DFT results

Compound & Space group & System & Method & Remark & Result \\
\hline
amorphous In-Zn oxide (In:Zn = 1:1) & - & In atom (neighbours O at 2.01, 2.08, 2.27 and 2.28 Å; H at 1.87 Å; nearest metal Zn at 2.99 Å; 1.87 Å from the defect) at an O vacancy holding one H (charge +1; as H on metal; the missing O was bonded to 4 In; nearest metals In at 2.1 Å, In at 2.2 Å, In at 2.2 Å, In at 2.4 Å and Zn at 3.5 Å) & r2SCAN ΔSCF & not checked against measurements; a learned potential made the glass; without the cell's charged background, about 0.2 eV higher per unit of positive charge & In 3d XPS binding energy shift vs. the mean over In atoms in the defect-free film 0.17 eV \\
InGaZnO4 & P2/m & W on In's site next to interstitial O, Ga and Zn ordered in rows, charge +1, on the In site with 6 O at 2.17 to 2.23 Å, atom: In with 5 O at 2.08 to 2.28 Å, 2.1 Å from the defect & HSE06 ΔSCF on r2SCAN geometries & such values missed their lab check, which had only other elements & In 3d core-level shift relative to the same site in the perfect crystal 0.71 eV; ΔEB(In 3d) relative to the perfect-crystal In site average 0.73 eV \\
amorphous In2O3 & - & In atom (with a share of the trapped electrons; neighbours O at 2.14, 2.14, 2.16 and 2.45 Å; nearest metal In at 2.88 Å; 3.1 Å from the defect) at interstitial H (charge -1; as a hydroxyl; nearest metals In at 2.4 Å, In at 2.5 Å, In at 2.6 Å, In at 2.8 Å and In at 3.1 Å) & r2SCAN ΔSCF & not checked against measurements; a learned potential made the glass; the structure isn't a minimum in HSE06; metals trap two of the electrons, and in HSE06 such forms are almost never as stable as charge +1; includes a lasting rearrangement of the glass; without the cell's charged background, about 0.2 eV higher per unit of positive charge & In 3d XPS binding energy shift vs. the mean over In atoms in the defect-free film 0.04 eV \\
amorphous 2:1:1 indium-gallium-zinc oxide & - & nearest metal to an H on metal at interstitial H (charge -1) & LAK ΔSCF on r2SCAN geometries & not checked against measurements; a learned potential made the glass; without the cell's charged background, about 0.2 eV higher per unit of positive charge; some sites include a lasting rearrangement of the glass; most sites probably have a lower form & ΔEB(In 3d) relative to the In average in the defect-free film (minimum of 10 In sites) -0.54 eV; highest In 3d core-level shift among 10 In sites, relative to the mean In 3d binding energy of the defect-free film 0.28 eV; In 3d core-level binding energy shift relative to the In average in the defect-free film, averaged over the 3 sites bonded to 4 O and 1 H -0.32 eV; In 3d core-level binding energy shift relative to the In average in the defect-free film, averaged over the 6 sites bonded to 5 O and 1 H -0.17 eV; Zn 2p core-level shift (CLS) averaged over 10 Zn sites and referenced to the mean Zn binding energy in the defect-free film -0.13 eV; ΔEB(Zn 2p) relative to the Zn average in the defect-free film (minimum of 10 Zn sites) -0.57 eV \\
amorphous In-Ga-O with In:Ga = 1:2 & - & In atom (neighbours O at 2.11, 2.16, 2.19, 2.19, 2.20 and 2.27 Å; nearest metal Ga at 3.12 Å; 2.08 Å from the defect) at an O vacancy (charge +2; the missing O was bonded to 2 In and 2 Ga; nearest metals In at 2.1 Å, Ga at 2.4 Å, Ga at 2.5 Å, In at 2.5 Å and Ga at 3.6 Å) & HSE06 ΔSCF on r2SCAN geometries & not checked against measurements; a learned potential made the glass; without the cell's charged background, about 0.2 eV higher per unit of positive charge & In 3d XPS binding energy shift vs. the mean over In atoms in the defect-free film -0.07 eV \\
amorphous In-Ga-Zn oxide (In:Ga:Zn = 1:1:4) & - & In atom (neighbours O at 2.12, 2.13, 2.14, 2.22 and 2.37 Å; nearest metal Zn at 3.27 Å), defect-free, quenched sample 3 & HSE06 ΔSCF on r2SCAN geometries & not checked against measurements; a learned potential made the glass & In 3d XPS binding energy shift vs. the mean over In atoms in the defect-free film 0.30 eV \\
amorphous 1:4:1 indium-gallium-zinc oxide & - & In atom (with a share of the trapped electrons; neighbours O at 2.13, 2.17, 2.20 and 2.63 Å; nearest metal In at 2.92 Å; 4.36 Å from the defect) at interstitial H (charge -1; as a hydroxyl; nearest metals Ga at 2.4 Å, Zn at 2.6 Å, In at 2.8 Å, In at 2.9 Å and Ga at 3.2 Å) & LAK ΔSCF on r2SCAN geometries & not checked against measurements; a learned potential made the glass; metals trap two of the electrons, and in HSE06 such forms are almost never as stable as charge +1; without the cell's charged background, about 0.2 eV higher per unit of positive charge & In 3d XPS binding energy shift vs. the mean over In atoms in the defect-free film -0.68 eV \\
amorphous In-Zn-O with In:Zn = 5:1 & - & In atom (neighbours O at 2.10, 2.16, 2.18, 2.25 and 2.61 Å; H at 1.91 Å; nearest metal In at 3.11 Å; 1.91 Å from the defect) at an O vacancy holding one H (charge +1; as H on metal; the missing O was bonded to 3 In; nearest metals In at 2.1 Å, In at 2.3 Å, In at 2.5 Å, In at 3.1 Å and In at 3.2 Å) & r2SCAN ΔSCF & not checked against measurements; a learned potential made the glass; without the cell's charged background, about 0.2 eV higher per unit of positive charge & In 3d XPS binding energy shift vs. the mean over In atoms in the defect-free film 0.36 eV \\